{"formula": "IrMn", "sg": "P4/mmm", "case": "uniaxially strained by +3% along [110], zero transverse strain", "xc": "DFT-LDA", "remark": "doubtful", "maximum local spin moment [μ_B]": 0.914, "energy relative to the unstrained structure [meV atom⁻¹]": 17.49}
{"formula": "ordered In0.25Al0.75N", "sg": "Pm", "case": "(001) biaxial strain, ε = +4.5%", "xc": "HSE06@PBE", "calculated lowest direct bandgap [eV]": 2.881}
{"formula": "B2Al3As4Sb", "sg": "Cm", "xc": "PET-OMat-S+D3(BJ) (machine-learned potential)", "lowest optical phonon frequency at Γ (imaginary shown as negative) [cm⁻¹]": 31.94}
{"formula": "InB3P2Sb2", "sg": "Pm", "xc": "GGA-PBE", "cell volume per atom [Å^3/atom]": 18.1}
{"formula": "CsSi", "sg": "I4_1/acd", "case": "+2.25% biaxial strain parallel to (100), zero out-of-plane strain", "xc": "GGA-PBEsol", "avg. NN distance r_NN [Å]": 3.073, "smallest first-neighbour distance of silicon [Å]": 2.431, "maximum first-shell bond length around silicon [Å]": 2.443}
{"formula": "GaP", "sg": "P63mc", "case": "on the lattice of InP", "xc": "HSE", "calculated lowest direct bandgap [eV]": 0.540, "measured": "unstrained GaP (F-43m): smallest direct gap = 2.77 eV (E0 transition)"}
{"formula": "Ru2NiAl3", "sg": "Pmmm", "case": "under uniaxial strain of +2.25% in the [100] direction", "xc": "GGA-PBE", "lattice parameter a [Å]": 3.101, "length of lattice vector b [Å]": 4.123, "c-axis length [Å]": 12.41, "density [g/cm³]": 7.152, "avg. NN distance r_NN [Å]": 2.548, "smallest first-neighbour distance of ruthenium [Å]": 2.510}
{"formula": "InGaSeTe", "sg": "P-6m2", "xc": "PET-MAD-S 1.6+D3(BJ) (machine-learned potential)", "cell volume per atom [Å^3/atom]": 29.7}
{"formula": "cubic perovskite YAlO3", "xc": "GW (G0W0 from PBE)", "calculated lowest direct bandgap [eV]": 5.240}
{"formula": "ordered AlSb0.75As0.25", "sg": "Amm2", "case": "+1.6% biaxial strain parallel to (001), zero out-of-plane strain", "xc": "PBE+D3", "energy relative to the unstrained structure [meV atom⁻¹]": 5.441, "average in-plane stress (σ_xx + σ_yy)/2 (tensile > 0) [GPa]": 1.871}
{"formula": "orthorhombic tridymite (SiO2)", "sg": "C222_1", "case": "under uniaxial strain of -1.5% in the [010] direction", "xc": "GGA-PBEsol", "conduction-band effective mass [m_0]": 0.55, "measured": "SiO2 (amorphous): electron mass = 0.5 m_e (film, tunnelling effective mass, thermally grown thin oxide, Fowler-Nordheim tunnelling)"}
{"formula": "L10 TiGa", "sg": "P4/mmm", "xc": "r²SCAN", "electronic density of states near the Fermi level (within about 0.2 eV) [states/eV per atom]": 0.615, "average v_F [10⁵ m/s]": 4.714}
{"formula": "ordered Ge0.125Si0.875", "sg": "Amm2", "case": "(100) biaxial strain, ε = -0.5%", "xc": "rSCAN", "calculated band gap [eV]": 0.68}
{"formula": "ordered In0.5Ga0.5Te", "case": "atomically thin sheet", "xc": "PET-OMat-S (machine-learned potential)", "mean 2D Young's modulus [N/m]": 41.65}
{"formula": "AcH2", "sg": "Fm-3m", "case": "under uniaxial strain of -2.25% in the [111] direction", "xc": "GGA-PBEsol", "cell volume per atom [Å^3/atom]": 16.4}
{"formula": "Ga4PAs2Sb", "sg": "R3m", "xc": "PET-OMAD-S (machine-learned potential)", "remark": "without LO-TO splitting", "ω_max(Γ) [cm⁻¹]": 348}